YPd3P (I4mm) was studied in DFT-PBEsol, where its V/N equals 16.8 A^3/atom.
Ba2AgCuAs2 (P-6m2) was studied in r2SCAN+SOC, where its V/N equals 26.6 A^3/atom.